First-principles data

a-In–Ga–Zn–O with cation ratio In:Ga:Zn = 3:2:1, O atom (neighbours Ga at 1.88 Å (which has 4 O), Ga at 2.02 Å (5 O), In at 2.28 Å (6 O), In at 2.49 Å (6 O)), no defects, quench #3 by HSE06 ΔSCF on r2SCAN geometries (remark: not checked against measurements; a learned potential made the glass) -> ΔE_B(O 1s) with respect to the pristine-film O average 0.06 eV